DFT results

1. SnGeS4, sheet, -1% uniaxial strain in its plane, at right angles to a shortest lattice vector: PET-MAD-S 1.6+D3(BJ) (machine-learned potential) strain-induced change in total energy 0.844 meV/atom, uniaxial stress (tension positive) -0.752 N/m
2. SiGe3C4 in P-43m, -1.5% biaxial strain in the (111) plane: DFT-LDA strain-induced change in total energy 8.993 meV/atom, mean biaxial stress (tension positive) -8.543 GPa
3. In5NAs4 in R3m, +4.5% shear strain between [0001] and [1-100]: GFN1-xTB (tight binding) (remark: doubtful: the cells may differ in a second way, such as a distortion that only some of them made, so their differences needn't come from the stated change) strain-induced change in total energy -0.076 meV/atom, shear component of the stress tensor 0.390 GPa
4. W2MoS6, sheet, +2.4% uniaxial strain along a shortest lattice vector: PET-OMat-S (machine-learned potential) strain-induced change in total energy 6.177 meV/atom, uniaxial stress (tension positive) 2.728 N/m
5. MgCd2ZnS4 in P3m1, -0.8% uniaxial strain along [11-20]: PET-OMat-S (machine-learned potential) strain-induced change in total energy 0.259 meV/atom, uniaxial stress σ (positive in tension) -0.443 GPa
6. IrRhCo2 in Cm, -1% uniaxial strain along [010]: PET-OMat-S (machine-learned potential) strain-induced change in total energy 1.259 meV/atom, uniaxial stress σ (positive in tension) -3.167 GPa
7. Ga3AlAs4 in Pmm2, +2% biaxial strain in the (100) plane: GGA-PBE strain-induced change in total energy 8.015 meV/atom, mean biaxial stress (tension positive) 2.634 GPa
8. Pt3Te2, sheet, -2% biaxial strain in its plane: PET-OMat-S (machine-learned potential) strain-induced change in total energy 12.30 meV/atom, average in-plane stress σ_2D (+ tensile, − compressive) -3.962 N/m
9. gallium telluride, sheet, +2% uniaxial strain in its plane, at right angles to a shortest lattice vector: MACE-MPA-0+D3(BJ) (machine-learned potential) strain-induced change in total energy 1.589 meV/atom, uniaxial stress (tension positive) 0.631 N/m
10. Cs2PdI6 in I4/mmm, +1% biaxial strain in the (001) plane, other dimensions held: MACE-MPA-0 (machine-learned potential) strain-induced change in total energy 0.677 meV/atom, mean biaxial stress (tension positive) 0.229 GPa
11. Pb3HfNb2O9 in Cmmm, -1% biaxial strain in the (100) plane: PET-MAD-S 1.6 (machine-learned potential) strain-induced change in total energy 2.496 meV/atom, mean biaxial stress (tension positive) -3.051 GPa
12. manganese titanate-II, +3% biaxial strain in the (0001) plane: rigid-ion Morse (force field) strain-induced change in total energy 20.94 meV/atom, mean biaxial stress (tension positive) 10.04 GPa